{"compound": "NbAlN2", "space_group": "P-3m1", "system": "(11-20) surface, 7.2 Å film", "method": "PBEsol", "density of states within about 0.2 eV of the Fermi level [states/eV per atom]": 0.333}
{"compound": "Ni₂₀B₆Sn₃", "space_group": "#225", "system": "neutral Va_B center, relative to the pure elements, supercell of 29 atoms", "method": "PBEsol", "remark": "doubtful", "defect formation energy [eV]": 1.95}
{"compound": "Cu₂InAlSe₄", "space_group": "#164", "system": "neutral Va_Al center, relative to the pure elements, supercell of 32 atoms", "method": "PBE", "remark": "doubtful", "defect formation energy [eV]": 3.62}
{"compound": "SrCu₂O₃", "space_group": "#65", "system": "N_O center (3-fold site), doped with 16.7% nitrogen", "method": "PBEsol", "remark": "doubtful", "density of states within about 0.4 eV of the Fermi level [states/eV per atom]": 0.364}